Calculated properties

Calculations on o-silicon phosphide with r²SCAN and r²SCAN+rVV10 (remark: signs depend on the cell's orientation) yield an EO coefficient r42 of 0.22 pm/V, an EO coefficient r23 of 0.20 pm/V, an EO coefficient r51 of 0.16 pm/V, an EO coefficient r13 of 0.12 pm/V and an EO coefficient r33 of -0.03 pm/V.

Calculations on Zn(NH3)CO3 in Pna2_1 with r²SCAN and r²SCAN+rVV10 (remark: signs depend on the cell's orientation) yield an EO coefficient r42 of -2.09 pm/V, an EO coefficient r33 of -1.87 pm/V, an EO coefficient r23 of -0.98 pm/V, an EO coefficient r13 of 0.47 pm/V and an EO coefficient r51 of -0.03 pm/V.

Calculations on Ag2GaAlO4 in I-4 with r²SCAN (remark: signs depend on the cell's orientation) yield an EO coefficient r63 of 9.59 pm/V, an EO coefficient r41 of 5.67 pm/V, an EO coefficient r13 of 0.59 pm/V and an EO coefficient r51 of 0.57 pm/V.

Calculations on Y2Si(PO4)2(P2O7) in P2_12_12 with r²SCAN (remark: signs depend on the cell's orientation) yield an EO coefficient r41 of -0.60 pm/V, an EO coefficient r52 of -0.29 pm/V and an EO coefficient r63 of -0.13 pm/V.

With r²SCAN, we obtain for BaAlBO4 in Cm (remark: signs depend on the cell's orientation) an EO coefficient r51 of -2.21 pm/V, an EO coefficient r13 of -1.86 pm/V, an EO coefficient r31 of -1.81 pm/V and an EO coefficient r53 of -0.99 pm/V.

With r²SCAN and r²SCAN+rVV10, we obtain for AsOF3 in P1 (remark: signs depend on the cell's orientation) an EO coefficient r23 of 0.15 pm/V, an EO coefficient r52 of -0.14 pm/V, an EO coefficient r41 of -0.14 pm/V, an EO coefficient r32 of 0.10 pm/V, an EO coefficient r62 of -0.07 pm/V and an EO coefficient r43 of 0.06 pm/V.

With r²SCAN, we obtain for half-Heusler ErNiSb in F-43m (remark: signs depend on the cell's orientation) an EO coefficient r41 of 2.21 pm/V.

With r²SCAN, we obtain for stannite Cu2ZnSiS4 in I-42m (remark: signs depend on the cell's orientation) an EO coefficient r41 of 0.83 pm/V and an EO coefficient r63 of 0.36 pm/V.

Calculations on CdZn4S5 in P3m1 with r²SCAN (remark: signs depend on the cell's orientation) yield an EO coefficient r33 of -2.12 pm/V, an EO coefficient r51 of 1.05 pm/V, an EO coefficient r13 of 0.97 pm/V and an EO coefficient r22 of 0.07 pm/V.

With r²SCAN, we obtain for wurtzite BeS in P63mc (remark: signs depend on the cell's orientation) an EO coefficient r33 of 0.46 pm/V, an EO coefficient r13 of -0.22 pm/V and an EO coefficient r51 of -0.15 pm/V.

Calculations on monoclinic gallium sesquisulfide in Cc with r²SCAN (remark: signs depend on the cell's orientation) yield an EO coefficient r13 of 1.78 pm/V, an EO coefficient r51 of 1.47 pm/V, an EO coefficient r31 of 0.32 pm/V and an EO coefficient r53 of -0.24 pm/V.

With r²SCAN, we obtain for Sr2SeO5 in I4mm (remark: signs depend on the cell's orientation) an EO coefficient r33 of -1.97 pm/V, an EO coefficient r51 of 1.63 pm/V and an EO coefficient r13 of -0.34 pm/V.

Calculations on Ga3O3(PO4) in R3m with r²SCAN (remark: signs depend on the cell's orientation) yield an EO coefficient r13 of 0.69 pm/V, an EO coefficient r51 of 0.59 pm/V, an EO coefficient r22 of 0.46 pm/V and an EO coefficient r33 of 0.30 pm/V.

With r²SCAN, we obtain for BGO (Bi4Ge3O12) in I-43d (remark: signs depend on the cell's orientation) an EO coefficient r41 of -0.94 pm/V.

With r²SCAN, we obtain for indium(III) nitrate (In(NO3)3) in Cc (remark: signs depend on the cell's orientation) an EO coefficient r33 of 3.97 pm/V, an EO coefficient r42 of 0.97 pm/V, an EO coefficient r23 of 0.96 pm/V, an EO coefficient r11 of 0.83 pm/V, an EO coefficient r62 of 0.71 pm/V and an EO coefficient r21 of 0.56 pm/V.

With r²SCAN, we obtain for bertrandite (Be4Si2O7(OH)2) (remark: signs depend on the cell's orientation) an EO coefficient r33 of 0.98 pm/V, an EO coefficient r23 of 0.55 pm/V, an EO coefficient r13 of 0.33 pm/V, an EO coefficient r42 of 0.19 pm/V and an EO coefficient r51 of 0.05 pm/V.

With r²SCAN and r²SCAN+rVV10, we obtain for ZrTiS6 in Pm (remark: signs depend on the cell's orientation) an EO coefficient r42 of -2.72 pm/V, an EO coefficient r33 of 2.48 pm/V, an EO coefficient r51 of -1.42 pm/V, an EO coefficient r13 of -0.90 pm/V, an EO coefficient r23 of -0.67 pm/V and an EO coefficient r62 of -0.36 pm/V.

With r²SCAN, we obtain for YInWO6 in P4_2nm (remark: signs depend on the cell's orientation) an EO coefficient r33 of 4.97 pm/V, an EO coefficient r51 of 1.07 pm/V and an EO coefficient r13 of 0.99 pm/V.

Calculations on Ca4LaO(BO3)3 in Cm with r²SCAN (remark: signs depend on the cell's orientation) yield an EO coefficient r23 of -0.66 pm/V, an EO coefficient r13 of 0.56 pm/V, an EO coefficient r62 of -0.56 pm/V and an EO coefficient r51 of 0.20 pm/V.

Calculations on TiGeO4 in I-4m2 with r²SCAN (remark: signs depend on the cell's orientation) yield an EO coefficient r51 of 7.63 pm/V and an EO coefficient r13 of 4.30 pm/V.

Calculations on Ba3Sr3As4P2 in P-62m with r²SCAN and r²SCAN+rVV10 (remark: signs depend on the cell's orientation) yield an EO coefficient r11 of 2.18 pm/V.

With r²SCAN and r²SCAN+rVV10, we obtain for WMo2Se2S4 in P3m1 (remark: signs depend on the cell's orientation) an EO coefficient r33 of 1.19 pm/V, an EO coefficient r51 of -0.29 pm/V, an EO coefficient r13 of -0.10 pm/V and an EO coefficient r22 of 0.10 pm/V.

Calculations on BeSiAsP in Cc with r²SCAN (remark: signs depend on the cell's orientation) yield an EO coefficient r21 of 0.13 pm/V, an EO coefficient r31 of 0.13 pm/V, an EO coefficient r62 of 0.13 pm/V and an EO coefficient r33 of -0.02 pm/V.

Calculations on Zn2GeS4 in I-42m with r²SCAN (remark: signs depend on the cell's orientation) yield an EO coefficient r41 of -2.99 pm/V and an EO coefficient r63 of -2.81 pm/V.

Calculations on BeGeAsP in Cc with r²SCAN (remark: signs depend on the cell's orientation) yield an EO coefficient r53 of 0.12 pm/V, an EO coefficient r21 of 0.12 pm/V, an EO coefficient r31 of 0.04 pm/V and an EO coefficient r33 of -0.03 pm/V.

Calculations on molybdic oxide (MoO3) in Pc with r²SCAN (remark: signs depend on the cell's orientation) yield an EO coefficient r13 of 5.39 pm/V, an EO coefficient r53 of -4.63 pm/V, an EO coefficient r42 of -2.64 pm/V and an EO coefficient r51 of -1.97 pm/V.

Calculations on 3R-molybdenum diselenide with r²SCAN and r²SCAN+rVV10 (remark: signs depend on the cell's orientation) yield an EO coefficient r33 of 1.70 pm/V, an EO coefficient r51 of 0.14 pm/V, an EO coefficient r22 of 0.08 pm/V and an EO coefficient r13 of 0.06 pm/V.

Calculations on Ag2Al2Se3S in C2 with r²SCAN (remark: signs depend on the cell's orientation) yield an EO coefficient r41 of -1.10 pm/V and an EO coefficient r22 of 0.17 pm/V.

With r²SCAN, we obtain for LuScO3 in P63cm (remark: signs depend on the cell's orientation) an EO coefficient r33 of -1.96 pm/V, an EO coefficient r13 of 0.61 pm/V and an EO coefficient r51 of 0.57 pm/V.

With r²SCAN, we obtain for PtGeS in Pca2_1 (remark: signs depend on the cell's orientation) an EO coefficient r33 of 0.55 pm/V, an EO coefficient r51 of -0.38 pm/V, an EO coefficient r42 of -0.36 pm/V, an EO coefficient r13 of -0.16 pm/V and an EO coefficient r23 of 0.03 pm/V.

Calculations on Mg3CdTe4 in P-4m2 with r²SCAN and r²SCAN+rVV10 (remark: signs depend on the cell's orientation) yield an EO coefficient r51 of 2.55 pm/V and an EO coefficient r13 of 2.48 pm/V.

With r²SCAN and r²SCAN+rVV10, we obtain for Sr2MgP2 in Cmc21 (remark: signs depend on the cell's orientation) an EO coefficient r23 of 1.52 pm/V, an EO coefficient r33 of -1.44 pm/V, an EO coefficient r42 of 1.29 pm/V, an EO coefficient r13 of 0.61 pm/V and an EO coefficient r51 of 0.19 pm/V.